Simulation summary

Crystal, Symmetry, System, Theory, Remark, Result
indium(III) antimonide, "F-43m, #216", "shear displacement of 1/2[1-10] across the (111) slip plane, in the shuffle set", PBEsol on r2SCAN geometries, not checked against measurements, "γ_usf, relaxed parallel as well as perpendicular to the slip plane 545 mJ/m²"
amorphous HfO2 surface bearing 6.7 OH groups per nm², -, "reaction Hf(NEtMe)4 → HfC12H32N4(H)* (in which the surface's O-H bond parts, with what it took from the surface in brackets; Hf(NEtMe)4 = tetrakis(ethylmethylamido)hafnium) at a full inhibitor layer of trimethoxy(propyl)silane (bound by Si(nPr)(OMe)3 + H* → SiC5H13O2* + CH4O; 2.5 per nm²), 1.19 nm² cell", r2SCAN+rVV10, not checked against measurements; one patch of a glass that a learned potential made; other bonds change too, adsorbed-product state energy with respect to the isolated reactants 0.22 eV
Ru in place of Al at the RuAl(110) / TiN(111) (N-terminated) coincidence interface, -, "one antisite atom per 1.64 nm², matched at 13:21 surface cells, rotated by 11.3°, TiN strained by 1.7% and -1.2%", RPBE, "not checked against measurements; an idealized interface, with no sites tried inside the TiN", "minimum segregation energy over all sites, relative to a substitutional site in bulk RuAl (negative if bound) -0.15 eV"
amorphous InGaZnO4 of low density (5.53 g/cm³), -, "Ga atom (with a share of the trapped electrons; neighbours O at 1.80 and 1.89 Å; nearest metal Ga at 2.46 Å; 3.21 Å from the defect) at interstitial H (charge -1; as a hydroxyl; nearest metals Zn at 2.4 Å, Ga at 2.5 Å, In at 2.5 Å, In at 2.8 Å and Ga at 3.2 Å)", r2SCAN ΔSCF, "not checked against measurements; a learned potential made the glass; metals trap two of the electrons, and in HSE06 such forms are almost never as stable as charge +1; includes a lasting rearrangement of the glass; without the cell's charged background, about 0.2 eV higher per unit of positive charge", Ga 2p XPS binding energy shift vs. the mean over Ga atoms in the defect-free film 0.04 eV